Within HSE06, the Ti3Ir (1 1 0) surface (Fm-3m, cubic) (8.8 Å thick) is found to have a N(E) within ~0.2 eV of EF of 0.948 states/eV per atom.
the Zr2RhAu6 (0 0 1) surface (C2/m, monoclinic) (6.2 Å thick) was studied in vdW-DF2 (remark: doubtful), where its N(E) within ~0.2 eV of EF equals 0.764 states/eV per atom.
Within r²SCAN, BiSb2Te4 (R-3m) (remark: doubtful) is found to have a N(E) within ~0.2 eV of EF of 0.473 states/eV per atom.
Within r2SCAN+SOC, the MgZr3Ti2 (1 1 0) surface (P4/mmm, tetragonal) (8.5 Å thick) is found to have a N(E) within ~0.2 eV of EF of 1.399 states/eV per atom.
the Ta4Pd (0 0 1) surface (Fmmm, orthorhombic) (11.1 Å thick) was studied in r²SCAN, where its N(E) within ~0.2 eV of EF equals 0.950 states/eV per atom.
the Ru4Ni (0 0 1) surface (Immm, orthorhombic) (19.6 Å thick) was studied in r2SCAN+rVV10, where its N(E) within ~0.2 eV of EF equals 0.971 states/eV per atom.
Within r2SCAN+rVV10, Sr2Pd2Al (Fdd2, orthorhombic) is found to have a N(E) within ~0.2 eV of EF of 0.512 states/eV per atom.
the MoPd4 (10-11) surface (R-3m, rhombohedral) (9.5 Å thick) was studied in r²SCAN (remark: doubtful), where its N(E) within ~0.2 eV of EF equals 1.250 states/eV per atom.
AmCl3 (P63/m) was studied in GGA-PBEsol (remark: doubtful), where its N(E) within ~0.2 eV of EF equals 1.856 states/eV per atom and its spin polarisation of the electronic states near the Fermi level equals 100 %.
Within r2SCAN+D3(BJ)-ATM, the Ti3B3N (0 0 1) surface (Cmcm, orthorhombic) (6.0 Å thick) is found to have a N(E) within ~0.2 eV of EF of 0.433 states/eV per atom.
Zr3Zn4In2 (C2/m, monoclinic) was studied in GGA-PBEsol, where its N(E) within ~0.2 eV of EF equals 0.452 states/eV per atom, its Voigt–Reuss–Hill shear modulus equals 72.11 GPa, its E_VRH equals 177.7 GPa, its Poisson's ratio (Voigt–Reuss–Hill average) equals 0.232, its polycrystalline longitudinal elastic wave velocity vl equals 5.164 km s⁻¹ and its shear sound speed (polycrystalline) equals 3.050 km s⁻¹.
the Ir2Co2NiAl5 (1 1 0) surface (P2/m, monoclinic) (7.9 Å thick) was studied in GGA-PBEsol, where its N(E) within ~0.2 eV of EF equals 0.608 states/eV per atom.